Simulation summary

When neutral interstitial Ga (Gaᵢ) in Ga₅N₄P in #160 (30-site supercell) is calculated with hybrid DFT (HSE06), the density of states within about 0.4 eV of the Fermi level is 0.092 states/eV per atom.